DFT results

crystal, system, method, remark, Zn 2p core-level shift (CLS) from the mean Zn binding energy in the pristine film [eV]
amorphous In-Ga-Zn oxide (In:Ga:Zn = 1:3:6), "Zn atom (neighbours O at 1.96, 1.97, 2.00 and 2.04 Å; nearest metal Zn at 2.68 Å), defect-free, quenched sample 6", LAK ΔSCF on r2SCAN geometries, not checked against measurements; a learned potential made the glass, 0.00
amorphous In-Ga-Zn oxide (In:Ga:Zn = 3:1:1), "Zn atom (neighbours O at 1.92, 1.98, 2.01 and 2.02 Å; nearest metal Zn at 2.85 Å), defect-free, quenched sample 5", HSE06 ΔSCF on r2SCAN geometries, not checked against measurements; a learned potential made the glass, 0.12